First-principles data

LiTi2NbIn2 (space group P4/mmm) | r2SCAN | formation energy -0.23 eV per atom